First-principles data

Calculations on a Zr5Sb3S(10-11) slab (space group P63/mcm, #193) with r2SCAN+rVV10 yield a work function φ of 3.8 eV.

Calculations on the (210) surface of HoIn (space group Pm-3m) with DFT-r2SCAN yield a work function φ of 3.5 eV.